First-principles data

amorphous InGaZnO4 with 6.9 OH per nm², reaction O-H* + HfCl4 → O-HfCl3* + HCl at a full inhibitor layer of aniline (bound by aniline + OH* → C6H6N* + H2O; 4.3 per nm²), 1.16 nm² cell, gas at 10 Pa
functional: transition-state theory on HSE06-D3(BJ)//r2SCAN+rVV10
remark: not checked against measurements; from a constrained structure, not a true saddle; one patch of a glass that a learned potential made; the slab has a lower form; the top may be a constrained point on the way into the layer; with estimated vibrations
decadic logarithm of the rate coefficient in s⁻¹ for reaction out of the adsorbed state at 250 °C: -4.1

rearranged form of amorphous SiO2 with F, one impact of a neutral 15 eV Ar atom, incident along the normal, on a line that passes 0.56 Å from F 1.4 Å below the top and 0.92 Å from Si 2.3 Å below the top, slab at 0 K, depths below the host's highest atom, negative above it
functional: r2SCAN molecular dynamics
remark: the total energy wasn't well conserved; one trajectory, not a mean; a learned potential made the glass
potential energy change ΔV at 638.1 fs along the trajectory: 2.79 eV
potential energy change ΔV at 680.1 fs along the trajectory: 2.39 eV